Simulation summary

According to HSE06 with spin-orbit coupling, on the junction's k-mesh, Mg2PtO4 (Imma) has a calculated band gap of the junction material with spin-orbit coupling of 2.96 eV. According to HSE06 with spin-orbit coupling, on the junction's k-mesh, cubic Ca2NH (#227) has a calculated band gap of the junction material with spin-orbit coupling of 2.44 eV. According to HSE06 with spin-orbit coupling, on the junction's k-mesh, BeSnP2 (I-42d) has a calculated band gap of the junction material with spin-orbit coupling of 1.58 eV. According to HSE06 with spin-orbit coupling, on the junction's k-mesh, Ca2Cu3SbO6 (R-3c) has a calculated band gap of the junction material with spin-orbit coupling of 2.78 eV.